1. GaAl₅ [P6̄m2], Cu_{Ga} center, 1 in 4: MS-B86bl (remark: doubtful) density of states within about 0.4 eV of the Fermi level 0.355 states/eV per atom
2. Ni3C [R-3c]: PBEsol density of states within about 0.4 eV of the Fermi level 0.615 states/eV per atom
3. Ba₂MgAg₂ [P4/mbm], Ca_{Mg} center, 1 in 6: r²SCAN+SOC density of states within about 0.4 eV of the Fermi level 0.690 states/eV per atom
4. Co₃Ni₃Cu [P6₃/m], neutral V_{Ni} center, 28-atom cell: PBEsol density of states within about 0.4 eV of the Fermi level 1.138 states/eV per atom, spin polarisation near the Fermi level -68.42 %, net spin moment of the cell 27.03 μB, largest spin moment on one atom 1.749 μB
5. PtCoO₂ [R3̄m]: LDA density of states within about 0.4 eV of the Fermi level 0.305 states/eV per atom
6. Mo₃Ru₅ [P6̄m2], Fe_{Mo} center (site 2 of 2), 8.33% Fe: PBEsol density of states within about 0.4 eV of the Fermi level 0.941 states/eV per atom
7. PtAu₄Ag [Cmmm], neutral Au_{Pt} center, 36-atom cell: PBEsol density of states within about 0.4 eV of the Fermi level 0.299 states/eV per atom
8. V₅B₂C [I4/mcm]: r²SCAN+D3(BJ) density of states within about 0.4 eV of the Fermi level 0.450 states/eV per atom
9. HfTa₂NbC₄ [Pmm2]: HSE12 density of states within about 0.4 eV of the Fermi level 0.253 states/eV per atom
10. CaAgZn₄ [F4̄3m]: HSE06 density of states within about 0.4 eV of the Fermi level 0.346 states/eV per atom
11. Hf2ZrCN2 [C2/m]: r²SCAN+rVV10 density of states within about 0.4 eV of the Fermi level 0.246 states/eV per atom
12. CrP [P6̄m2], S_{P} center, 25% S: LAK density of states within about 0.4 eV of the Fermi level 0.467 states/eV per atom
13. Pd5Sn [R32], neutral H interstitial, 24-atom cell: PBEsol density of states within about 0.4 eV of the Fermi level 0.677 states/eV per atom
14. NbW₃Mo₆ [P2₁/m]: HSEsol density of states within about 0.4 eV of the Fermi level 0.381 states/eV per atom
15. MoCr₄Ir [F4̄3m], Co_{Ir} center, 1 in 4: r²SCAN (remark: doubtful: the cell isn't fully relaxed) density of states within about 0.4 eV of the Fermi level 0.943 states/eV per atom, spin polarisation near the Fermi level -7.67 %, net spin moment of the cell 1.653 μB, largest spin moment on one atom 1.740 μB
16. HfNi₄P₂ [P4₂/mnm], neutral V_{P} center, 28-atom cell: AM05 density of states within about 0.4 eV of the Fermi level 0.717 states/eV per atom